First-principles data

According to DFT (r2SCAN), Y2Ni3 intermetallic (Cmce, #64) has a shear modulus of 27 GPa and a Young's modulus of 75 GPa.
At the DFT (r2SCAN) level, Be7B2Se10 (C2, #5) shows a shear modulus of 56 GPa and a Young's modulus of 136 GPa.
According to DFT (r2SCAN), NbVNi2Sn2 intermetallic (P63/mmc, #194) has a shear modulus of 76 GPa and a Young's modulus of 197 GPa.
According to r2SCAN+rVV10, BaS3 (P-421m) has a shear modulus of 26 GPa and a Young's modulus of 65 GPa.
According to DFT-PBE, Nb6InSn intermetallic (F4132, #210) has a shear modulus of 11 GPa and a Young's modulus of 31 GPa.
At the DFT-PBE level, Er2Ir5B2 (R-3m) shows a shear modulus of 96.9 GPa and a Young's modulus of 253 GPa.
At the DFT (r2SCAN) level, the scandium nickel phosphide ScNiP (P-6m2, #187) shows a shear modulus of 70 GPa and a Young's modulus of 181 GPa.
According to DFT-PBE, Ce3S4 (I-43d) has a shear modulus of 36 GPa and a Young's modulus of 92 GPa.
At the r2SCAN+rVV10 level, K2Hg3Ge2S8 (C2, #5) shows a shear modulus of 12 GPa and a Young's modulus of 31 GPa.
According to DFT-PBE, Na4ICl3 (Cmcm, #63) has a shear modulus of 5 GPa and a Young's modulus of 13 GPa.
At the DFT (r2SCAN) level, MgRuRhSb (P4/nmm) shows a shear modulus of 83 GPa and a Young's modulus of 216 GPa.
At the r2SCAN+rVV10 level, Ba2InO3F (P4/nmm) shows a shear modulus of 39 GPa and a Young's modulus of 102 GPa.